We ran DD-PBE0 on the F dopant at the O site of amorphous In-Zn-O with cation ratio In:Zn = 1:3 (at an O site with original bond lengths of 1.96, 1.96 and 1.99 Å (Zn–O) and 2.18 Å (In–O)) (remark: a learned potential made the glass; not checked against measurements; one site in one model; may include the glass's own relaxation) and found that its (1-/1+) charge transition level below the CBM is -1.26 eV.
We ran r²SCAN+rVV10 on HBr adsorbed on W(110), with half a layer of O in threefold hollows (2×1) (coverage 0.88 per nm², intact) (remark: at best metastable, as a reacted form is lower in r2SCAN+rVV10) and found that its total Bader charge summed over the adsorbate atoms, net of nuclear charge is 0.06 e and its Δφ upon adsorption is -0.32 eV.
We ran DFT-HSE06 on near-interface N vacancy in Si4O5N2/Si(001) (1.9 Å inside amorphous Si4O5N2 from interface 2, site with 3 bonds to Si, EF set at EV of Si, exchange with N2 molecules) (remark: one site in one model; not checked against measurements) and found that its ΔHf (q = -1) is 6.15 eV.
When Au on Rh's site at the 1/2⟨110⟩ edge dislocation in Rh (space group Fm-3m) (Burgers vector 1/2⟨110⟩, line along ⟨112⟩, glide plane (111), one defect per 9.3 Å of line) is calculated with DFT-PBEsol, the shortest interatomic distance to Au in the bulk crystal is 2.71 Å and the Löwdin charge of Au in the bulk is 0.51 e.
We ran rev-vdW-DF2//r²SCAN+rVV10 on the reaction N-H* + Mo(NtBu)2(NMe2)2 → N-Mo(NtBu)2(NMe2)* + HNMe2 (Mo(NtBu)2(NMe2)2 = bis(tert-butylimido)bis(dimethylamido)molybdenum) at a full inhibitor layer of acetic acid (bound by AcOH + NH2* → C2H3O2* + NH3; 4.3 per nm²) on amorphous Si3N4 with 4.3×10¹⁴ cm⁻² NH2 and 4.3×10¹⁴ cm⁻² NH (supercell area of 1.16 nm²) (remark: not checked against measurements; an unconfirmed saddle; crowded by its periodic images; its edge-sharing tetrahedra may be unusually reactive; one patch of a glass that a learned potential made; the slab has a lower form) and found that its activation energy from the adsorbed state is 2.35 eV.
When the surface dissociation step H2O* + * → OH* + H* on Al/Co-terminated CoAl(110) is calculated with harmonic transition-state theory on RPBE//rev-vdW-DF2, the log10 of the forward rate constant in s⁻¹ at 200 °C is 7.7, the log10 of the forward rate constant in s⁻¹ at 300 °C is 8.5, the log10 of the forward rate constant in s⁻¹ at 400 °C is 9.0, the log₁₀(k_−1/s⁻¹), reverse step, per site with θ = 1 for each reacting adsorbate, T = 300 °C is 1.9 and the log10 of the fraction of gas-phase collisions with the surface that lead to reaction at 300 °C is -5.9.
We ran r²SCAN+rVV10 on orthorhombic Pca2₁ HfO2 ((001) film, biaxial strain ε = 0%, uniform switching, spacer layer becoming polar and polar layer becoming spacer) and found that its volume per cation site (TS) is 33.18 Å3 and its calculated Eg (at the transition state) is 5.3 eV.
We ran CCSD(T)//ωB97X-D3(BJ) on the gas-phase dissociative ionization e⁻ + InMe2(NSi2H6) → InMe2 + NSi2H6⁺ (rearranged) + 2 e⁻ (remark: not checked against measurements) and found that its thermochemical threshold Eth(0 K) is 9.58 eV.